DFT results

Within LAK on r2SCAN geometries, an In atom (bonded to 4 O at 2.08 to 2.12 Å) in amorphous multicomponent oxide with In, Ga and Zn cations in a mole ratio of 2:1:3 (quenched sample no. 5, free of defects) (remark: such values missed their lab check, which had only other elements; a learned potential made the glass) is found to have a C_Q (e²qQ/h) of ¹¹⁵In of 190 MHz.
Within RPBE, AlCo (Pm-3m, #221) (under [100] uniaxial compressive stress) is found to have a compressive load per unit instantaneous area at 0.8% axial shortening of 1.69 GPa, a compressive load per unit instantaneous area at 2% axial shortening of 4.74 GPa, a compressive load per unit instantaneous area at 4% axial shortening of 10.5 GPa and a compressive load per unit instantaneous area at 6% axial shortening of 17.3 GPa.
Within r²SCAN, CdTe (F-43m, #216) (biaxial tension, εxx = εyy, σzz = 0, z ⊥ (111)) is found to have a length of the most stretched Cd–Te bond at 10% biaxial strain of 3.023 Å, a length of the most stretched Cd–Te bond at 12% biaxial strain of 3.069 Å and a length of the most stretched Cd–Te bond at 14% biaxial strain of 3.116 Å.
Within ωB97X-D3(BJ), the gas-phase oxidative addition Rh(C2H4)Cp + H2S → RhH(C2H4)Cp(SH) is found to have a ΔSr(T = 298 K, P = 1 bar) of -153.9 J/(mol K) and a change in zero-point energy on reaction of 12.9 kJ/mol.
Within GGA-PBEsol, the band of the antisymmetric N-C stretch of CH3 bonded to N (mixed with the rock of CH3 bonded to N; the higher in wavenumber of 2 such; 2 modes per cell) at the reacting site after the step Hf(NMe2)4 → Hf(NMe2)3* + NMe2* on Ru(0001) surface with a (2×2) overlayer of O in hcp hollows at 0.25 ML coverage (A_cell = 1.0 nm²) (remark: the product may have lower forms) is found to have a mean bond length ⟨r⟩ of the stretching bonds of 1.445 Å.
the gas-phase dissociative ionization e⁻ + Fe(CO)4(N2) → Fe(CO)3(N2) + CO⁺ + 2 e⁻ was studied in B2GP-PLYP-D3(BJ)//ωB97X-D3(BJ) (remark: this method's mean absolute error is over its lab check's limit; the double hybrid and the other functionals disagree; spin-contaminated), where its 0 K thermochemical threshold energy equals 17.27 eV.
One CO2 molecule in borosilicate glass with a 4:15 molar ratio of boron to silicon (model composition Si30B8O72) (at one cell's bottleneck, in a ring of 7 Si, 3 B and 10 O atoms, centred 2.44 Å from the nearest atom of the undisturbed glass, closest contact C to O 2.69 Å) was studied in transition-state theory on r2SCAN+rVV10 (remark: not checked against measurements; the glass is a bond-switching model; may hold only below about 10^4 Pa; uncertain by an order of magnitude or more; a real film may be far more permeable), where its cell-specific log10 permeability (mol/(m s Pa), dilute gas, T = 25 °C) equals -18.0.
CF2 on a Ge(100)-(2×1) slab whose dimers each hold one SH and one H, with all SH on the same side of the row (coverage 0.78 per nm², reacted: CHF2 (with H from the surface, on Ge)) was studied in RPBE-D3//r2SCAN+rVV10 (remark: not checked against measurements; other products may be lower), where its reactive adsorption energy from the gas (negative if exothermic) equals -2.47 eV.
the F dopant at the O site of amorphous Ga-Zn-O with cation ratio Ga:Zn = 5:1 (at the position of a host O atom formerly bound to Ga (1.84 Å), Ga (1.92 Å) and Ga (1.96 Å)) was studied in HSE (remark: a learned potential made the glass; not checked against measurements; one site in one model), where its Fermi level, counted upwards from the conduction band minimum, at which the ion takes two electrons and parts into a neutral O vacancy and a distant ion (charge +1) equals 0.27 eV.
Within PBEsol ΔSCF on r2SCAN+rVV10 geometries, a Cl atom (in Cl2Si; bonded to Si; one of 2 alike) of the adsorbed product of the step SiCl3* → SiCl2* + Cl* (earlier: Si2Cl6 dissociates at its bond to SiCl3; SiCl3 = trichlorosilyl) on bare monoclinic ZrO2(-111) (coverage 0.75 per nm²) (remark: its lab check passed, but had no case like this; the product may have lower forms) is found to have an EB(Cl 2p3/2) (adsorbate-free surface E_vac = 0, calibrated to one experimental line) of 204.44 eV.
Within ωB97M-V/C-PCM//B3LYP-D4, the Si–O cleavage reaction Si(CH3)(OH)2–OSi(OH)3 + HF + HCl in water (cluster model of low-k OSG) (associative reaction path, 1 M etchant as a preformed complex, 3 added explicit waters) (remark: this method missed its lab check) is found to have a Gibbs free energy of the reactant complex relative to the separated reactants at 25 °C of 9.4 kJ/mol, a ΔG‡(TS1) relative to separated reactants (Si–F formation + 2 H transfers, 25 °C) of 41.0 kJ/mol, a free energy of intermediate 1 (adduct) at 25 °C with respect to the separated reactants of 30.9 kJ/mol, a relative free energy of the second transition structure (H transfer) at 25 °C, with the sum of the isolated reactants set to zero of 42.8 kJ/mol, a G(INT2, adduct) − G(separated reactants) at 25 °C of 32.3 kJ/mol and a ΔGPC relative to isolated reactants (T = 25 °C) of -2.4 kJ/mol.
a polar Pca2_1 Hf0.5Zr0.5O2(001) slab between the (110) faces of two molybdenum electrodes shorted together (8 cation planes thick, ordered alloy, bcc Mo strained to fit the film, abrupt single-domain model, polarization counted from cubic fluorite, with Al in place of the metal of the electrode's first plane at its top interface, at the top electrode) was studied in TASK on r2SCAN+rVV10 geometries (remark: the same calculation in r2SCAN+rVV10 missed its lab check; an electrode reconstructed; includes any change in the interface's bonding), where its change in electron Schottky barrier height on polarization reversal (P away from minus toward the electrode) equals 0.90 eV.
Within r²SCAN, a Si–F defect pair (Si_Hf–F_O) in ordered Hf0.5Zr0.5O2 (Pc, #7) (polar orthorhombic phase, Hf and Zr in alternate (001) planes, charge +1, at a 3-fold site of O, C1 symmetry, atom: the defect's F, with 1 Hf and 1 Zr as neighbours) is found to have an on-site force constant along the stiffest axis (all other atoms fixed) of 14.4 eV/Å², an on-site force constant along the intermediate principal axis (all other atoms fixed) of 6.48 eV/Å² and a self-force constant along the softest principal axis with the rest of the lattice frozen of 3.38 eV/Å².
Within LAK on r2SCAN geometries, an O atom (bonded to 1 Ga and 2 Zn at 1.86 to 1.93 Å) in non-crystalline Ga-Zn oxide of metal composition Ga:Zn = 2:1 (quenched sample no. 3, free of defects) (remark: such values missed their lab check; a learned potential made the glass) is found to have a ¹⁷O quadrupolar coupling constant C_Q of 3.74 MHz.
the chlorine-on-oxygen substitutional defect in amorphous indium-gallium-zinc oxide (In:Ga:Zn molar ratio of 5:1:3) (O site originally coordinated by Zn (1.99 Å) and two In (2.05 and 2.09 Å)) was studied in HSE06 (relaxed in HSE06) (remark: a learned potential made the glass; not checked against measurements; one site in one model; includes a lasting rearrangement of the glass), where its Fermi level, counted upwards from the conduction band minimum, at which the ion takes two electrons and parts into a neutral O vacancy and a distant ion (charge +1) equals 0.80 eV.
Within rev-vdW-DF2, the reaction SiH3N(CH3)2* → N(CH3)2* + SiH3* on Ni/Si-terminated NiSi(111) precovered with 1.9 (EtCp) per nm² (lateral cell area: 1.54 nm²) is found to have a TS N···Si distance (bond cleavage) of 1.98 Å, a magnitude of the imaginary frequency at the transition state in the rigid-slab approximation of 226 cm-1, a net QTAIM charge on the adsorbate in the transition state of -0.32 e and a ΔE_ZPE‡ for the forward reaction of -0.03 eV.
Within r2SCAN+rVV10, monolayer CuInP2Se6 with a CuInP2S6-type structure (strain: -2% biaxial, structure: nonpolar, lattice: as in the polar phase) (remark: not checked against measurements) is found to have a total-energy difference E_tot − E_tot(polar) of 47.02 meV per 10-atom cell.
B on Si's site next to Te on Si's site in diamond cubic Si (Fd-3m) (net spin 0 μB at charge +1 and 1 μB at charge 0) was studied in HSE (remark: depends on the cell's size; such barriers missed their lab check, and real ones can be far lower), where its classical electron-capture energy barrier from the crossing of the configuration-coordinate curves, initial charge +1 equals 0.10 eV and its Marcus-theory energy barrier to electron capture, initial charge +1 equals 0.06 eV.
A Ga atom (with a share of the trapped electrons; neighbours O at 1.88, 1.89 and 1.96 Å; nearest metal Ga at 2.39 Å; 1.73 Å from the defect) at an O vacancy with one H 3.7 Å away (charge -1; as H on metal; the missing O was bonded to 1 Ga and 3 Zn; the metals nearest to the vacant site are Ga at 1.3 Å, Ga at 1.7 Å, Zn at 2.3 Å, Zn at 3.3 Å and Zn at 3.4 Å) in amorphous multicomponent oxide with In, Ga and Zn cations in a mole ratio of 1:3:6 was studied in HSE06 ΔSCF on r2SCAN geometries (remark: not checked against measurements; a learned potential made the glass; metals trap two of the electrons, and in HSE06 such forms are almost never as stable as charge +1; without the cell's charged background, about 0.2 eV higher per unit of positive charge), where its XPS chemical shift ΔEb of the Ga 2p level relative to its mean in the defect-free film equals -0.18 eV.
A H–B defect pair (H_i–B_Al) in AlN (net magnetization 0 μB (q = +1), 1 μB (q = 0)) was studied in DD-r2SCAN (remark: one charge is never the lowest (negative U)), where its ΔQ (+1/0) equals 1.21 amu^½ Å and its maximum atomic displacement between charge states +1 and 0 equals 0.19 Å.
Within HSE06 + transition-state theory with r2SCAN prefactors, O interstitial in an amorphous In-Ga mixed oxide (In:Ga = 1:5 by moles of metal) (mean of the values at the individual sites) (remark: a learned potential made the glass; not checked against measurements; a lower hop is often missed) is found to have a log10(rate/s⁻¹) of the lowest-barrier onward hop of the spare oxide ion, q = -2, T = 100 °C of 1.4, a log10(rate/s⁻¹) of the lowest-barrier onward hop of the spare oxide ion, q = -2, T = 250 °C of 4.8 and a log10(rate/s⁻¹) of the lowest-barrier onward hop of the spare oxide ion, q = -2, T = 400 °C of 6.7.
An O atom (bonded to 2 In and 2 Zn; 3.12 Å from the defect) at interstitial H (charge -1; as a hydroxyl; nearest metals Zn at 2.4 Å, Zn at 2.5 Å, In at 2.7 Å, In at 2.9 Å and In at 3.0 Å) in amorphous multicomponent oxide with In, Ga and Zn cations in a mole ratio of 2:1:2 was studied in HSE06 on r2SCAN geometries (remark: such values missed their lab check; a learned potential made the glass; it may ionize in a larger cell; metals trap two of the electrons, and in HSE06 such forms are almost never as stable as charge +1; includes a lasting rearrangement of the glass), where its ¹⁷O quadrupolar coupling constant C_Q equals -1.65 MHz.
Within r2SCAN with half a core hole, an O atom (neighbours Ga at 1.90 Å (which has 4 O), Zn at 2.01 Å (4 O), Zn at 2.07 Å (4 O), Ga at 2.11 Å (5 O)) in amorphous Ga-Zn oxide (Ga:Zn = 1:1) (defect-free, quenched sample 2, 1 eV broadening, energy scale calibrated to ZnO's measured peak) (remark: not checked against measurements; a learned potential made the glass) is found to have an O K-edge XAS peak cross-section (1st of 2 peaks) of 0.89 Mb and a σ_abs at O K-edge peak 2 of 2 of 1.44 Mb.
An O atom (of a hydroxyl; neighbours In at 2.13 Å (which has 5 O), In at 2.16 Å (6 O); H at 0.986 Å; 0.99 Å from the defect) at interstitial H (charge -1; as a hydroxyl; nearest metals In at 2.4 Å, In at 2.5 Å, In at 2.7 Å, In at 2.9 Å and Ga at 3.2 Å) in amorphous multicomponent oxide with In, Ga and Zn cations in a mole ratio of 10:1:1 was studied in HSE06 on r2SCAN geometries (remark: such values missed their lab check; a learned potential made the glass; it may ionize in a larger cell; metals trap two of the electrons, and in HSE06 such forms are almost never as stable as charge +1; includes a lasting rearrangement of the glass), where its ¹⁷O quadrupolar coupling constant C_Q equals -4.14 MHz and its ηQ equals 0.71.
An O atom (bonded to 4 Zn; 3.37 Å from the defect) at interstitial H (charge -1; as H on metal; nearest metals Zn at 1.6 Å, Zn at 1.7 Å, In at 3.1 Å, In at 3.4 Å and Zn at 3.4 Å) in amorphous multicomponent oxide with In, Ga and Zn cations in a mole ratio of 5:1:6 was studied in r²SCAN (remark: such values missed their lab check; a learned potential made the glass; usually not the lowest form at this charge; includes a lasting rearrangement of the glass), where its ¹⁷O quadrupolar coupling constant C_Q equals 2.86 MHz and its ηQ equals 0.41.
Ti on Hf's site next to Zr on Hf's site in HfO2 (Pca21) (charge +1, spin 1/2, about C1 symmetry, nucleus: Ti with 7 O at 1.88 to 2.27 Å, part of the defect, 2.15 Å from the atom with the most spin) was studied in HSE (remark: transition-metal guests' couplings missed their lab check; a lower, rearranged state exists; much of the isotropic part may be the PAW potential's error; the electron may be partly the host's own; the orbital term is left out, and may be large), where its A_iso(⁴⁷Ti) equals 3.32 MHz.
Within DD-RSH-CAM, a substitutional Fe impurity at the Dy site in C-type Dy2O3 (lattice site of multiplicity 8 and Wyckoff letter a, bonded to 6 O, bond lengths averaging 2.28 Å) (remark: this charge state isn't settled) is found to have a dNN(Fe–O) at q = -1 of 2.21 Å and an off-center displacement of Fe (charge state -1) of 0.03 Å.
the first intermediate in the aqueous cleavage of the Si-N bond of Si(NHSiH3)(OH)2-NHSiH3 (a cluster model of silicon nitride) by OH⁻ with N(CH3)4⁺ (3 further explicit waters, etchant at 1 mol/L, its parts already together, associative path; at this point: adduct) was studied in B3LYP-D4/C-PCM, where its Si–N_LG distance (LG: leaving group) equals 1.767 Å.
Si–O bond cleavage in SiF3-OSi(OH)3 (a cluster model of SiO2) by HF in aqueous solution (4 extra explicit H2O, [etchant] = 1 M, associative pathway) was studied in r2SCAN-D4/SMD//B3LYP-D4 (remark: this method missed its lab check), where its Gibbs free energy change at 25 °C on going from the separated reactants to transition state 4 (breaking of the Si-O bond) equals 5.6 kJ/mol and its ΔGPC relative to isolated reactants (T = 25 °C) equals -6.4 kJ/mol.
Within RPBE//r2SCAN+rVV10, the etch reaction Ni(s) + 3 PF3(g) → Ni(PF3)3(g) of bulk Ni (Fm-3m) (remark: only r2SCAN+rVV10 has a lab check's verdict) is found to have an overall energy of reaction per atom etched of -0.37 eV.
Within rev-vdW-DF2 with HSE06 band edges, a substitutional Ti impurity at the Sb site in orthorhombic Sb2Se3 (Pnma, #62) (4c site, 5 selenium neighbours, average distance 2.84 Å, chemical potentials fixed at the pure-element values) (remark: a lower state may be missing; not checked against measurements) is found to have a defect formation energy with EF halfway between the VBM and CBM of -1.95 eV and an energetically most favorable charge state, Fermi level halfway between VBM and CBM of 1 e.
Interstitial Ag in orthorhombic ZrPbO3 was studied in HSE (remark: a lower state may be missing; the carriers may be the host's own; a further charge may be stable; this method missed its lab check), where its most positive stable charge equals 3 e and its minimum stable charge state equals -1 e.